| Crystal | System | Functional | Remark | Result |
|---|---|---|---|---|
| amorphous indium gallium oxide with an atomic In:Ga ratio of 1:5 | Ga atom (bonded to 5 O; 3.17 Å from the defect) at an O vacancy holding one H (charge -1; as H on metal; the missing O was bonded to 1 In and 2 Ga; nearest metals Ga at 1.6 Å, In at 1.7 Å, Ga at 2.2 Å, Ga at 3.3 Å and In at 3.4 Å) | HSE06 on r2SCAN geometries | such values missed their lab check; a learned potential made the glass; metals trap two of the electrons, and in HSE06 such forms are almost never as stable as charge +1; includes a lasting rearrangement of the glass | C_Q(⁷¹Ga) 10.1 MHz |
| a-In–Ga–Zn–O with cation ratio In:Ga:Zn = 1:4:1 | Ga atom (bonded to 5 O; 2.83 Å from the defect) at an O vacancy holding one H (charge -1; as H on metal; the missing O was bonded to 1 In, 1 Ga and 1 Zn; nearest metals Zn at 2.2 Å, Ga at 2.2 Å, In at 2.5 Å, Ga at 2.8 Å and Zn at 3.1 Å) | LAK on r2SCAN geometries | such values missed their lab check; a learned potential made the glass; it may ionize in a larger cell; metals trap two of the electrons, and in HSE06 such forms are almost never as stable as charge +1 | C_Q(⁷¹Ga) -13.6 MHz |
| amorphous gallium zinc oxide with an atomic Ga:Zn ratio of 2:1 | Ga atom (bonded to 4 O; 3.43 Å from the defect) at an O vacancy holding one H (charge -1; as H on metal; the missing O was bonded to 3 Ga; nearest metals Ga at 1.6 Å, Ga at 1.7 Å, Ga at 2.2 Å, Zn at 3.3 Å and Ga at 3.5 Å) | LAK on r2SCAN geometries | such values missed their lab check; a learned potential made the glass; metals trap two of the electrons | C_Q(⁷¹Ga) 20.0 MHz |
| amorphous gallium zinc oxide with an atomic Ga:Zn ratio of 5:1 | Ga atom (bonded to 4 O at 1.82 to 1.89 Å), non-defective cell, melt-quench realization 4 | LAK on r2SCAN geometries | such values missed their lab check; a learned potential made the glass | C_Q(⁷¹Ga) -14.6 MHz |
| amorphous indium gallium oxide with an atomic In:Ga ratio of 1:2 | Ga atom (bonded to 4 O at 1.80 to 1.90 Å) (the 4th highest in coupling of 5 such), non-defective cell, melt-quench realization 6 | r2SCAN with semicore states | such values missed their lab check; a learned potential made the glass | C_Q(⁷¹Ga) -17.5 MHz |
| Ga2O3 (amorphous) | Ga atom (bonded to 4 O at 1.81 to 1.90 Å), non-defective cell, melt-quench realization 8 | r2SCAN with semicore states | such values missed their lab check; a learned potential made the glass | C_Q(⁷¹Ga) 23.0 MHz |
| a-In–Ga–Zn–O with cation ratio In:Ga:Zn = 2:3:1 | Ga atom (bonded to 4 O; 2.44 Å from the defect) at interstitial H (charge +1; as a hydroxyl; nearest metals Ga at 2.4 Å, Ga at 2.5 Å, Ga at 2.6 Å, In at 2.8 Å and Zn at 2.8 Å) | DFT-r2SCAN | such values missed their lab check; a learned potential made the glass | C_Q(⁷¹Ga) 21.9 MHz; η (EFG) 0.16 |